Aurivillius-phase Bi₂O₉SrTa₂ [Cmc2₁, #36], substitutional Mn on the Sr site / DFT-r2SCAN / distance from the Mn atom to its nearest neighbour, O (charge +4) 1.61 Å / displacement of the Mn atom from the lattice site (charge +4) 1.00 Å / distance from the Mn atom to its nearest neighbour, O (charge +3) 1.67 Å / displacement of the Mn atom from the lattice site (charge +3) 0.98 Å / distance from the Mn atom to its nearest neighbour, O (charge +2) 1.79 Å / displacement of the Mn atom from the lattice site (charge +2) 1.19 Å
normal spinel Al₂MgO₄, substitutional Mn on the Mg site / DD-RSH-CAM (remark: this charge state isn't settled) / distance from the Mn atom to its nearest neighbour, O (charge +5) 1.69 Å / displacement of the Mn atom from the lattice site (charge +5) 0.01 Å / distance from the Mn atom to its nearest neighbour, O (charge +2) 1.76 Å / displacement of the Mn atom from the lattice site (charge +2) 0.02 Å / distance from the Mn atom to its nearest neighbour, O (charge +1) 1.88 Å / displacement of the Mn atom from the lattice site (charge +1) 0.02 Å